DFT results

We ran r2SCAN on r2SCAN+rVV10 geometries on an N atom (in C6H16NSi; bonded to 2 C and Si, and to Ga of the surface) of reacted SiH3(NiPr2) (split into C6H16NSi (on Ga and N) and H (on Ga)) on GaN(10-10) (clean surface) (coverage = 1.01/nm2) (remark: other products may be lower) and found that its Bader charge of N (ground state) is -1.42 e, its Bader charge of N (with the core hole, counting its charge) is -1.28 e and its adsorbate's gain of Bader electrons with the core hole (which overstates the charge transfer) is 0.26.
We ran r2SCAN on r2SCAN+rVV10 geometries on a surface N atom (bonded to 2 H and Al, and to Al of the adsorbate; donating 2 H bonds to N; level with the adsorbate-free surface's top heavy atom) beside the adsorbed product of the step N-AlEt2* + N2H4 → N-AlEt(NHNH2)* + C2H6 (earlier: AlEt3 monomer binds at N-H and loses Et as C2H6) on (10-10) surface of AlN with one NH2 group bound to each outermost aluminum atom and one hydrogen atom to each outermost nitrogen atom (coverage = 1.08/nm2) (remark: the product may have lower forms) and found that its Bader charge of N (ground state) is -1.74 e and its Bader charge of N (with the core hole, counting its charge) is -1.49 e.